Calculated properties

Compound	Space group	Case	Functional	Remark	Result
dimerized Si(100)-(2×1) slab with one Si–NH2 and one Si–H bond per dimer (all Si–NH2 on the same side of the row)	-	band of the symmetric N-H stretch of NH2 bonded to Si (2 modes per cell) at the reacting site before the step N-H* + Hf(NEtMe)4 → N-Hf(NEtMe)3* + HNEtMe, supercell cross-section 1.2 nm²	r2SCAN+rVV10	-	bond length averaged over the stretching bonds 1.014 angstrom; longitudinal Cartesian force constant between the bonded atoms 41.3 eV/Å²
molybdenum phosphide	P-6m2	point defect Rh_Mo	RPBE on r2SCAN geometries	not checked against measurements	solution energy of Rh relative to bulk Rh and bulk Mo 1.07 eV
O interstitial defect in the vicinity of the monoclinic HfO2(001)/a-SiO2 interface	-	2.2 Å into the monoclinic HfO2 from interface 1, bonded to 2 Hf + 1 O at charge +2, bonded to 2 Hf + 1 Si at charge -2, Fermi level at the VBM of monoclinic HfO2, against O2 molecules	HSE06	one site in one model; not converged with the cell's size; its depth differs with its charge; not checked against measurements	defect formation energy in charge state +2 -1.62 eV
amorphous indium zinc oxide with an atomic In:Zn ratio of 1:2	-	O atom (bonded to 3 In and 1 Zn; to 3 In without the defect; 3.51 Å from the defect) at interstitial H (charge +1; as a hydroxyl; nearest metals Zn at 2.3 Å, In at 2.5 Å, In at 2.6 Å, In at 2.8 Å and In at 2.9 Å)	HSE06 on r2SCAN geometries	such values missed their lab check; a learned potential made the glass	NQCC C_Q for ¹⁷O 3.88 MHz
the gas-phase dissociative ionization e⁻ + MoO2Cl2(thf) → MoOCl2(thf)⁺ + O + 2 e⁻	-	thf: tetrahydrofuran	ωB97M-V//ωB97X-D3(BJ)	not checked against measurements	thermochemical reaction threshold ΔE(0 K) 12.56 eV
HZO	Pc	(C_O + Ti_Hf) complex, polar orthorhombic phase, Hf and Zr in alternate (001) planes, charge +2, at a 3-fold site of O, C1 symmetry, atom: the defect's C, with 2 O, 1 Ti and 1 Hf as neighbours	r2SCAN	-	Einstein frequency along the stiffest axis (all other atoms fixed) 850 cm-1; middle principal Einstein frequency of the atom with the rest of the lattice held fixed 603 cm-1; lowest vibrational wavenumber from the single-atom partial Hessian (all other atoms frozen) 598 cm-1
As2Se3 in the amorphous state	-	reaction As-Se + HCl → As-Cl + H-Se of one molecule with one As-Se bond, at one 2.43 Å bond selected for low transition-state and product energies, attacked As coordinated by 3 Se, leaving Se by 2 As, As–Se–As angle 88°	r2SCAN on r2SCAN+rVV10 geometries	the same calculation in r2SCAN+rVV10 missed its lab check on reaction energies; a learned potential made the glass	reaction energy relative to the gas-phase molecule and the pristine glass (negative = exothermic) 0.03 eV
bare amorphous InGaZnO4	-	etch step *GaCl + *O + HCl(g) → *GaCl-Cl + *O-H (HCl splitting its H-Cl bond; once the site has reacted with 1 HCl), at a site with one Ga that starts bonded to O at 1.82, O at 1.85, O at 1.87 and Cl at 2.14 Å, 1.16 nm² cell	rev-vdW-DF2//r2SCAN+rVV10	not checked against measurements; one patch of a glass that a learned potential made; other bonds change too	reaction energy E_rxn of product formation at the best site located, referenced to infinitely separated reactants -0.90 eV
Pt on Zr's site in amorphous Cu50Zr50	-	mean over sites	r2SCAN	a learned potential made the glass	magnetic moment of Pt 0 μB; nearest-neighbor distance of Pt 2.68 angstrom
bare W(110)	-	N atom (in C8H21N2Si; bonded to 2 C and Si) of reacted SiH2(NEt2)2 (split into C8H21N2Si (on W) and H (on W)), coverage 0.67 per nm²	PBEsol ΔSCF on r2SCAN+rVV10 geometries	its lab check passed, but had no case like this; other products may be lower	N 1s core-level binding energy relative to E_F (calibrated against one experimental peak) 398.49 eV
titanium monocarbide	Fm-3m	vanadium interstitial migration	r2SCAN	-	vanadium Bader net charge in the minimum-energy state 1.13 e; local magnetic moment on V in the most stable configuration 0 μB; ground-state relaxation volume 21.6 Å³; d_min(V-C) in the lowest-energy configuration 1.87 angstrom; d_min(V-Ti) in the lowest-energy configuration 2.27 angstrom
Cu	Fm-3m	randomly placed Co atoms on Cu sites, 12.0 per 100 lattice sites, begun with parallel moments	PBEsol	from only two cells	calculated density 9.36 g/cm³; ΔV/V_0 vs. the defect-free crystal with equal site count (uncertainty ≥ 0.5 percentage points) -0.8 %
W substituting for Ru at the RuAl(110)/Si-terminated 3C-SiC(111) coincidence interface	-	A = 1.64 nm² per solute, coincidence lattice of 13:20 surface meshes, azimuthal rotation 16.1°, SiC strained by 0.8% and -1.3%	r2SCAN	not checked against measurements; an idealized interface, with no sites tried inside the SiC; the host has moments that may be an artifact	solute segregation energy to the energetically preferred site from a substitutional site in bulk RuAl (negative if bound) -0.18 eV
Co(acac)2/O2 thermal ALD of Co on the Co(0001) substrate with an extra CH3OH step ending each cycle	-	doses: 10 Pa for 2 s then 100 Pa for 10 s then 100 Pa for 10 s, with 5 s purges, acac: acetylacetonate	a mean-field microkinetic model on r2SCAN+rVV10//rev-vdW-DF2 (worse than guessing on published processes)	this model missed its lab check; the model has no sink for the precursor's carbon, so any that stays limits growth; the precursor may be bound too weakly, as this method favours another spin; saturation is unsure, as dense layers rebuild the surface; self-limited growth	net areal density of Co atoms added per cycle at 200 °C 1.7 atoms/nm²; net areal density of Co atoms added per cycle at 300 °C 0.70 atoms/nm²; net areal density of Co atoms added per cycle at 400 °C 0.40 atoms/nm²
monoclinic HfO2 (-111) surface after fluorination (18.3 × 10¹⁴ F atoms/cm²)	-	O atom (bonded to C and Si, and to Hf of the surface; one of 2 alike) of intact adsorbed Si(OEt)4, surface concentration Γ = 0.76 nm⁻²	r2SCAN ΔSCF on r2SCAN+rVV10 geometries	not checked against measurements; the surface is metastable, as it has a lower form; a bond of the surface opens	shift in oxygen 1s binding energy from that of oxygen bonded to carbon and silicon in tetraethoxysilane vapour 2.42 eV; initial-state part of the O 1s shift (relative to O bonded to C and Si in gaseous Si(OEt)4) 3.55 eV; final-state (screening) part of the O 1s shift (relative to O bonded to C and Si in gaseous Si(OEt)4) -1.13 eV
nitrogen substituting for oxygen together with added hydrogen near the amorphous HfO2/amorphous In2O3 interface	-	5.5 Å deep in a-In2O3, measured from interface 1	HSE06	one site in one model; includes a wider rearrangement of the stack; an unsure charge correction; the passivant doesn't stay bonded at the defect; not checked against measurements	passivation reaction energy referenced to H2 molecules, with the Fermi level at mid-gap of amorphous In2O3 (negative = exothermic) -2.71 eV
platinum diffusion along the Σ5 (210)[001] symmetric tilt grain boundary in fcc rhodium	-	-	PBEsol	the same calculation in r2SCAN missed its lab check	E_m(Pt_Rh–V_Rh) along [001] 1.31 eV; E_m(Pt_Rh–V_Rh) along [1-20] 1.55 eV; Pt interstitial(cy) migration barrier along [001] 1.38 eV; Pt interstitial(cy) migration barrier along [1-20] 1.69 eV
monoclinic zirconium oxide	P21/c	(Hf_Zr + Si_Zr) complex, charge -1, spin 1/2, about C1 symmetry, nucleus: O with 3 Zr at 2.08 to 2.14 Å, 2.84 Å from the atom with the most spin	HSE06	-	¹⁷O hyperfine coupling (A_xx + A_yy + A_zz)/3 -38.8 MHz; A_dip(¹⁷O) (A∥ = A_iso + 2A_dip) -3.80 MHz; ¹⁷O C_Q 0.88 MHz; quadrupole asymmetry parameter 0.52; Voronoi atomic spin population ρ 0.046 electrons; s-projected spin magnetization within the atom's PAW sphere 0.004 electrons
rutile SnO2	P42/mnm	W on Sn's site, charge +1, spin 1/2, about D2h symmetry, nucleus: O with 1 W at 1.99 Å and 2 Sn at 2.10 to 2.11 Å, 1.99 Å from the atom with the most spin, mean of 4 alike	HSE06	sensitive to the k-mesh	¹⁷O hyperfine coupling (A_xx + A_yy + A_zz)/3 2.58 MHz; A_dip(¹⁷O) (A∥ = A_iso + 2A_dip) -2.94 MHz; ¹⁷O C_Q 4.03 MHz; quadrupole asymmetry parameter 0.23; Voronoi atomic spin population ρ 0.032 electrons; p-projected spin magnetization within the atom's PAW sphere -0.007 electrons
alpha-Al2O3	R-3c	Ca on Al's site next to interstitial Cu, charge -1, spin 1/2, about C3 symmetry, nucleus: O with 3 Al at 1.78 to 1.85 Å and 1 Ca at 2.47 Å, 1.78 Å from the atom with the most spin, mean of 3 alike	HSE06	this charge is never the stable one	¹⁷O principal hyperfine coupling constant (smallest in magnitude) -34.5 MHz; intermediate-magnitude principal value of the ¹⁷O hyperfine tensor -34.8 MHz; ¹⁷O A-tensor eigenvalue of largest magnitude -44.8 MHz; core-polarization contribution to the ¹⁷O isotropic hyperfine coupling constant 1.80 MHz
product complex of the gas-phase reaction Hf(N(CH3)2)3Cp + SiH(NH2)3 → HfH(N(CH3)2)3 + Si(NH2)3(cyclo[CHCHCHCHCH])	-	singlet; second reactant: a molecular model of a hydride on nitride; surface modeled: silicon nitride	ωB97X-D3(BJ)	-	Mayer bond order of the additional N–Si bond between the two reactants 0.73; Hirshfeld group charge Q of the atoms originating from the first reactant -0.03 e
5-layer stack of H-MoTe2 in AbA BcB CaC BcB AbA stacking	-	registry given bottom first, anions in caps	r2SCAN+rVV10	not checked against measurements	VBM at Γ relative to the vacuum level above -4.914 eV; contribution of layer 1 from the bottom to the valence band maximum 3 %; contribution of layer 2 from the bottom to the valence band maximum 24 %; contribution of layer 3 from the bottom to the valence band maximum 48 %; contribution of layer 4 from the bottom to the valence band maximum 24 %; contribution of layer 5 from the bottom to the valence band maximum 3 %
amorphous In-Ga-Zn oxide (In:Ga:Zn = 5:1:3)	-	In atom (bonded to 5 O; to 6 O without the defect; 3.91 Å from the defect) at an O vacancy (charge +2; the missing O was bonded to 3 In and 1 Zn; nearest metals Zn at 2.1 Å, In at 2.5 Å, In at 2.6 Å, In at 2.8 Å and Zn at 3.1 Å)	LAK on r2SCAN geometries	such values missed their lab check, which had only other elements; a learned potential made the glass; includes a lasting rearrangement of the glass	quadrupole coupling constant C_Q of ¹¹⁵In -278 MHz
GeAsSe	Pnna	point defect Pd_i	r2SCAN+rVV10	-	d_min(Pd–As), q = +2 2.39 angstrom; d_min(Pd–As), q = +1 2.40 angstrom; d_min(Pd–As), q = 0 2.39 angstrom